Computed values

At the MACE-MPA-0 (machine-learned potential) level, an isolated sheet of GeSeSnTe in Pm (1-layer slab) (remark: doubtful: it includes the strain energy of another functional's geometry) shows a ΔEf of -0.2 eV per atom.

At the PET-OMat-S (machine-learned potential) level, the (001) surface of orthorhombic ClNaO4 in Cmcm (thickness t = 7.1 Å) shows a surface energy σ of 0.1 J/m².

According to PBEsol, neutral Li in an interstitial position in Cu2O3Sr in Cmmm (supercell of 36 atoms) has a N(E) within ~0.4 eV of EF of 0.307 states/eV per atom.

At the PBE+D3 level, the (001) surface of CuS2 in Pa-3 (thickness t = 8.6 Å) (remark: doubtful: it includes the strain energy of another functional's geometry) shows a surface energy σ of 0.5 J/m².

According to optB88-vdW, the (11-20) surface of Ge2Se2SnTe in P3m1 (thickness t = 8.3 Å) has an EA of 4.3 eV.

According to LDA, GeSiSn2 in P3m1 has a C33 of 124.1 GPa, a C44 of 25.58 GPa, a Poisson's ratio (Hill) of 0.293 and a HV (empirical estimate) of 4.191 GPa.

At the PBE0@PBE level, the (110) surface of cubic GaN (thickness t = 9.5 Å) shows an ionisation energy of 7.1 eV. In the lab, GaN (P63mc) shows an ionisation energy of 7.5 eV (p-type; sum of electron affinity and band gap).

According to PBEsol, the (010) surface of NbW2Mo in Cmm2 (4.5 Å film) has a work function φ of 4.6 eV.

According to LDA, CGeSi2 in P3m1 has a N(E) within ~0.4 eV of EF of 0.177 states/eV per atom.

According to HSE06@PBE, the (11-20) surface of Li2MoO6Zr in R-3 (thickness t = 7.6 Å) has a calculated direct band gap of 3.912 eV.

According to PET-OMat-S (machine-learned potential), a neutral missing Sn atom (next to 4 Sn) in GeSn7 in P-43m (32-atom supercell, Sn-rich conditions) has an E_form of 1.4 eV.

According to PET-MAD-S 1.6 (machine-learned potential), As3NNb4 in C2 has an atomic volume of 16 Å3/atom.